First-principles data

We ran r2SCAN on Sc₃In₃Al₂N₈ [P2/m, no. 10] (under uniaxial strain of -1% in the [010] direction) and found that its unit-cell edge length a is 5.455 Å, its unit-cell parameter b is 6.259 Å, its lattice parameter c is 5.506 Å, its theoretical density is 6.057 g/cm³, its ⟨dNN⟩ is 2.176 Å and its minimum first-shell distance around Al is 2.120 Å.